{"compound": "SrVF6", "space_group": "R-3, No. 148", "method": "r²SCAN+rVV10", "enthalpy of formation [eV/atom]": -3.64}
{"compound": "TaVGeC", "space_group": "P63mc", "method": "r2SCAN", "enthalpy of formation [eV/atom]": -0.52}
{"compound": "NaAlSe2", "space_group": "I-4", "system": "no spin", "method": "r²SCAN+rVV10", "enthalpy of formation [eV/atom]": -1.11}
{"compound": "EuNBr", "space_group": "C2/m, No. 12", "method": "r2SCAN", "enthalpy of formation [eV/atom]": -1.54}
{"compound": "(PH4)(HS)", "space_group": "P4/nmm, No. 129", "method": "r²SCAN+rVV10", "enthalpy of formation [eV/atom]": -0.02}
{"compound": "KSnAs", "space_group": "P63mc", "method": "PBE", "enthalpy of formation [eV/atom]": -0.41}
{"compound": "YNiPt2", "space_group": "R-3m", "method": "r2SCAN", "enthalpy of formation [eV/atom]": -0.87}
{"compound": "Zn2Mn3O8", "space_group": "R-3m, No. 166", "method": "r²SCAN+U", "enthalpy of formation [eV/atom]": -1.75}
{"compound": "KHgPb", "space_group": "P63/mmc, No. 194", "method": "r2SCAN", "enthalpy of formation [eV/atom]": -0.20}
{"compound": "RbNaV2O6", "space_group": "C2/c", "method": "r²SCAN+rVV10", "enthalpy of formation [eV/atom]": -2.55}
{"compound": "RaHfO3", "space_group": "Pm-3m, No. 221", "method": "PBEsol", "enthalpy of formation [eV/atom]": -3.34}
{"compound": "CoI2 (cobaltous iodide)", "space_group": "I-4, No. 82", "observed": "CoI2 (P-3m1): formation enthalpy -88.7 kJ/mol (298 K)", "method": "r²SCAN+U", "enthalpy of formation [eV/atom]": -0.31}